Simulation summary

- Si nitride Si-N scission by H3PO4 (SiF3-NHSiH3 cluster, aqueous phase), explicit solvation by 3 further H2O, 1 mol dm⁻³ etchant, by an associative mechanism: LC-ωPBE-D3(BJ)/SMD//B3LYP-D4 (remark: this method missed its lab check; the change with temperature is unreliable; ωB97M-V's Si-N barriers are far below those from measured etch rates) log₁₀(k_TST/s⁻¹) per bond (80 °C, [etchant] = 1 M) 6.1, log₁₀(k_TST/s⁻¹) per bond (160 °C, [etchant] = 1 M) 5.7